When LuScBr4Cl2 [#12] (temperature: 300, mass of: Lu, mass: 45.0) is calculated with Boltzmann equation in r²SCAN+rVV10, with Lu's mass set to 45, the share of the lattice thermal conductivity that is tunnelling between modes at 300 K by the Boltzmann equation in r2SCAN, with one element's mass changed is 7.44 %, the share of the heat-carrying phonons' scattering that is by four-phonon collisions at 300 K by the Boltzmann equation in r2SCAN, with one element's mass changed is 17.6 %, the free path beyond which half of the heat is carried at 300 K by the Boltzmann equation in r2SCAN, with one element's mass changed is 10.0 nm, the lattice thermal conductivity along a at 300 K by the Boltzmann equation in r2SCAN, with one element's mass changed is 0.96 W/(m K), the lattice thermal conductivity along b at 300 K by the Boltzmann equation in r2SCAN, with one element's mass changed is 4.80 W/(m K) and the lattice thermal conductivity along c at 300 K by the Boltzmann equation in r2SCAN, with one element's mass changed is 2.74 W/(m K).
When Sr10Au5Bi2Sb3 [#139] is calculated with HSE06, the theoretical least direct gap is 0.83 eV.
We ran r²SCAN on PtVB5P6O26 [Pnc2] and found that its volume is 11.5 Å³/atom.
We ran r²SCAN on Sc4TiTaMo4C10 [#164] and found that its net magnetic moment is 0.00 μB/atom.